We ran one-shot HSE06 on r²SCAN+rVV10 orbitals and geometries on a cubic-derived (Fm-3m) HfO2 (110) film with 8 layers of metal ions and vacuum on both sides (before adsorption) (remark: not checked against measurements; the film left that phase as it relaxed, and what it became depends on the search; the k-mesh can miss a band edge) and found that its energy from the valence band maximum to the vacuum level (average of both surfaces) is 6.32 eV, its electron affinity averaged over both surfaces is 1.19 eV and its calculated band gap (counting any surface states) is 5.13 eV. When a t-ZrO2 (101) slab in vacuum (P42/nmc, 5 cation layers) (top and bottom surfaces each with 1 HCl added per 45 Å², Miller indices of the 3.6 × 3.6 × 5.2 Å cell) is calculated with r²SCAN+rVV10 (remark: the same calculation in HSE06 missed its lab check; sensitive to the arrangement of H; the k-mesh can miss a band edge), the ionization energy (IE) from the bulk VBM to the mean vacuum level of the two faces is 8.14 eV. We ran one-shot HSE06 on r²SCAN+rVV10 orbitals and geometries on an unsupported (011) nanosheet comprising 8 cationic layers of m-Hf0.5Zr0.5O2 (P21/c) (alternately stacked Hf and Zr planes, NH replacing O at a coverage of 1 per 38 Å² cell on each face) (remark: not checked against measurements; sensitive to the arrangement of H; the k-mesh can miss a band edge) and found that its depth of the valence band maximum below the higher of the two surface vacuum levels is 6.78 eV, its ionisation potential referenced to the lower of the two faces' vacuum levels is 6.74 eV, its electron affinity referenced to the higher of the slab's two vacuum levels is 1.61 eV, its electron affinity of the surface with the lower vacuum level is 1.57 eV and its calculated band gap (counting any surface states) is 5.18 eV. We ran one-shot HSE06 on r²SCAN+rVV10 orbitals and geometries on an unsupported 6-cation-layer slab model of the brookite TiO2 (001) surface (each surface loses 2 O per 50 Å² cell and gains 2 F per O lost, hkl referred to a 9.2 × 5.4 × 5.1 Å cell) (remark: not checked against measurements; the k-mesh can miss a band edge) and found that its depth of the valence band maximum below the higher of the two surface vacuum levels is 8.91 eV and its ionisation potential referenced to the lower of the two faces' vacuum levels is 8.65 eV.